{"compound": "Ba2Sc2O5", "space_group": "P4/mmm", "system": "temperature: 1200", "method": "PET-MAD, by classical dynamics at 300 K", "linear expansion coefficient α at room temperature from uMLIP molecular dynamics [×10⁻⁶ K⁻¹]": 13.0}